low-cristobalite SiO2(101) (single-silanol coverage: 4.9 nm⁻²), band of the umbrella of SiH3 bonded to O (mixed with the Si-O stretch of O bonded to Hf and Si; one mode per cell) at the reacting site after the step Hf-O-H* + SiH3(NiPr2) → Hf-O-SiH3* + HNiPr2 (earlier: HfCl4 binds at O-H and loses Cl as HCl, then H2O replaces the grafted group's Cl with OH, releasing HCl (three times)), in-plane cell area of 1.6 nm²; GGA-PBEsol (remark: such values missed their lab check in r2SCAN+rVV10; the product may have lower forms); harmonic frequency: 925 cm-1
(0001) face of beta-Si3N4 carrying 6.0 NH2 sites and 6.0 NH sites per nm², loss peak (mostly the antisymmetric N-H stretch of weakly hydrogen-bonded NH2 bonded to Si) in the infrared difference spectrum (after less before, reacting groups only, field normal to the surface, 20 cm-1 line width) of the step N-H* + HfBr4 → N-HfBr3* + HBr, in-plane cell area of 1.5 nm²; r2SCAN+rVV10 (remark: such values missed their lab check in r2SCAN+rVV10; the product may have lower forms); harmonic frequency: 3601 cm-1